Computed values

| formula | space group | functional | result |
|---|---|---|---|
| WTiLi2N4 | Pc, No. 7 | r²SCAN | net magnetic moment μ 0.0 μB per atom |
| VGaO4 | P3121, No. 152 | r2SCAN+U | ΔE_f -2.2 eV/atom |